Computed values

compound, symmetry, system, method, remark, result
"sphalerite-structure GaN:(Ca,Ti) with 16.7 at.% Ca and 16.7 at.% Ti relative to all cations", -, "stress-free, one quasi-random Ga32Ca8Ti8N48 cell", DFT (r2SCAN), not checked against measurements, unit-cell dimension a 4.636 Å
H_i in a-In-Ga-O (In:Ga = 3:1), -, "charge -1, as a hydroxyl whose O is bonded to In at 2.08 Å, In at 2.17 Å, In at 2.18 Å, with the next O 1.32 Å from H", DFT (r2SCAN), a learned potential made the glass; this method's wavenumbers just missed their lab check, calculated harmonic O-H stretch frequency 2022 1/cm; O–H distance 1.058 Å; Bader charge of H 0.63 e
solid BiCl3, -, "molecular crystal, space group Pnma", PBE0-D4//rev-vdW-DF2, "the same calculation in rev-vdW-DF2 missed its lab check on differences between like compounds; the crystal's bond lengths may be wrong, to judge by measurements; the molecule's bonding changes as it leaves the crystal", "static energy of sublimation ΔE_sub, phonons and molecular vibrations excluded 128.8 kJ mol⁻¹; ΔH_sub(298 K) 124.0 kJ mol⁻¹; D4 London dispersion contribution to the sublimation energy (no vibrations) 87.2 kJ mol⁻¹"
"amorphous multicomponent oxide with In, Ga and Zn cations in a mole ratio of 3:1:1", -, "O atom (bonded to 1 In, 1 Ga and 1 Zn; to 1 In and 2 Ga without the defect; 2.32 Å from the defect) at an O vacancy (charge +2; the missing O was bonded to 2 In, 1 Ga and 1 Zn; nearest metals Zn at 2.1 Å, In at 2.5 Å, In at 2.5 Å, Ga at 2.7 Å and In at 3.5 Å)", DFT (r2SCAN), "not checked against measurements; a learned potential made the glass; includes a lasting rearrangement of the glass; without the cell's charged background, about 0.2 eV higher per unit of positive charge; with the core hole its sign may differ", "O 1s binding energy shift without final-state effects, relative to the O average in the defect-free film -0.45 eV; initial-state O 1s core-level binding energy shift relative to the same atom in the defect-free structure -0.63 eV"
a-Ta2O5 with an OH site density of 4.7 sites/nm², -, "HfCl4 adsorbed on a full inhibitor layer of ethanol (bound by EtOH + OH* → C2H5O* + H2O; 4.7 per nm²), 1.27 nm² cell, gas at 10 Pa", transition-state theory on optB88-vdW//r2SCAN+rVV10, not checked against measurements; one patch of a glass that a learned potential made; the slab has a lower form; with estimated vibrations, "log10 of the equilibrium fractional coverage by the intact molecule at 250 °C, ignoring reactions -7.9"
hexagonal Os, P63/mmc, W solute, DFT (r2SCAN), this method missed its lab check on differences between solutes, "equilibrium activation enthalpy of vacancy-assisted diffusion, with its most stable site as the zero of energy 6.50 eV"
"SiMe3Cl adsorbed on hydroxylated anatase TiO2(001), with 4.7 terminal OH per nm²", -, "coverage 0.78 per nm², intact", RPA+rSE@PBEsol//r2SCAN+rVV10, not checked against measurements; the real surface's reconstruction is left out, "E_slab+ads − E_slab − E_ads,free -0.62 eV"
elementary step SiIN(C(CH3)(NCH3))(CH3)* → SiI* + Me-amd* over Si-terminated IrSi(011) in the b < a < c setting, -, "Me-amd: N,N'-dimethylacetamidinate", harmonic transition-state theory on RPBE//rev-vdW-DF2, -, "200 °C forward rate constant, log10(k/s⁻¹) 3.9; 300 °C forward rate constant, log10(k/s⁻¹) 5.5; 400 °C forward rate constant, log10(k/s⁻¹) 6.7"
"amorphous multicomponent oxide with In, Ga and Zn cations in a mole ratio of 2:2:1", -, nearest metal to an H on metal at interstitial H (charge -1), HSE06 ΔSCF on r2SCAN geometries, "not checked against measurements; a learned potential made the glass; without the cell's charged background, about 0.2 eV higher per unit of positive charge; some sites include a lasting rearrangement of the glass; most sites probably have a lower form", "Ga 2p binding energy minus its mean value in the defect-free film (averaged over 10 Ga sites) -0.16 eV; ΔEB(Ga 2p) relative to the Ga average in the defect-free film (minimum of 10 Ga sites) -0.46 eV; Eb(Ga 2p, highest of 10 Ga sites) − Eb(Ga 2p, defect-free film mean) 0.33 eV; mean Ga 2p binding-energy shift of the 3 sites coordinated by 3 O and 1 H, referenced to the mean for Ga in the defect-free film -0.07 eV; mean Ga 2p binding-energy shift of the 6 sites coordinated by 4 O and 1 H, referenced to the mean for Ga in the defect-free film -0.17 eV; Zn 2p binding energy minus its mean value in the defect-free film (averaged over 7 Zn sites) -0.02 eV"
"amorphous multicomponent oxide with In, Ga and Zn cations in a mole ratio of 10:1:1", -, "In atom (with a share of the trapped electrons; neighbours O at 2.20, 2.20, 2.25 and 2.31 Å; nearest metal In at 2.99 Å; 1.68 Å from the defect) at an O vacancy (charge 0; the missing O was bonded to 3 In; nearest metals In at 1.7 Å, In at 2.1 Å, In at 2.1 Å, In at 3.1 Å and In at 3.6 Å)", r2SCAN ΔSCF, not checked against measurements; a learned potential made the glass, In 3d BE shift vs. mean In BE of the defect-free film -0.10 eV
reaction SiClOC(CH3)(CHC(CH3)(O))* → acac* + SiCl* on Ni/Si-terminated NiSi(010) (axes b < a < c), -, acac: acetylacetonate, rev-vdW-DF2, -, "d(O–Si) at the transition state for the bond being cleaved 2.27 Å; modulus of the imaginary harmonic frequency of the transition structure on a rigid slab 47 1/cm; Q_ads^TS (Bader, net) -1.86 e; zero-point energy correction to the forward activation energy -0.01 eV"
β-Ga2O3(010) slab with a fluorinated surface holding 11.6 F per nm², -, "reaction GaI* + F* + SiI4(g) → GaI2* + SiFI3(g) at a top Ga atom (originally bonded to 3 F and 2 O), 1.37 nm² cell", rev-vdW-DF2//r2SCAN+rVV10, "not checked against measurements; a state may be metastable; the surface is metastable, as it has a lower form", ΔE of ligand uptake -0.13 eV
bixbyite In2O3, Ia-3, "gallium on the indium site, on the 8a site with 6 O neighbours at a mean 2.18 Å", r2SCAN with HSE06 band edges, a further charge may be stable, only thermodynamically stable charge state 0.00 e
low-density amorphous InGaZnO4 (4.75 g/cm³), -, "Zn atom (bonded to 4 O at 1.91 to 2.05 Å), defect-free, quenched sample 2", HSE06 on r2SCAN geometries, such values missed their lab check; a learned potential made the glass, zinc-67 quadrupolar coupling C_Q -19.3 MHz
NaSi6, Cmcm, "r2SCAN structure, axes a < b < c", LAK, -, "ρλ along the a axis at constant λ 13.1 ×10⁻¹⁶ Ω m²; ρλ along the b axis at constant λ 58.8 ×10⁻¹⁶ Ω m²; product of bulk resistivity and electron mean free path for current along c, with constant mean free path 27.9 ×10⁻¹⁶ Ω m²; ρλ (constant λ, from direction-averaged σ) 23.2 ×10⁻¹⁶ Ω m²"
gaseous SiHClBr, -, name: bromochlorosilyl radical, ωB97M-V//ωB97X-D3(BJ), not checked against measurements, ionisation energy (vertical) 8.69 eV; vertical electron affinity (VEA) 1.62 eV; EA_adiab 2.54 eV; anion vertical detachment energy 3.21 eV